{"formula": "α-cristobalite SiO2(101) with 4.9 single silanols per nm²", "case": "band of the Si-O stretch of OH bonded to Si (mixed with the motion of the slab's own bonds; the higher in wavenumber of 2 such; one mode per cell) at the reacting site before the step O-HfCl3* + H2O → O-HfCl2(OH)* + HCl (earlier: HfCl4 binds at O-H and loses Cl as HCl), 1.6 nm² cell", "xc": "r2SCAN+rVV10", "remark": "such values missed their lab check in r2SCAN+rVV10", "harmonic wavenumber [cm-1]": 988, "harmonic frequency ω of the deuterated analog (D for H) [cm-1]": 963}
{"formula": "a free-standing (001) film of 6 cation layers cut from polar orthorhombic (Pca21) HfO2", "case": "polar axis c, with 1 × (O replaced by 2 F) on each face per 26 Å² cell, faces named by its polarization as cut", "xc": "PBEsol on r2SCAN+rVV10 geometries", "remark": "not checked against measurements; the film left that phase as it relaxed, and what it became depends on the search", "area-normalized excess energy ΔE/2A (average of both faces, relative to the crystal and free HF and H₂O at 0 K) [J m⁻²]": -0.107, "energy above the monoclinic bulk (space group P21/c), with HF and H₂O referenced to the free molecules at 0 K [meV per cation]": 30.7, "electron potential energy in vacuum outside the positive polar surface minus that outside the negative one [eV]": 0.00}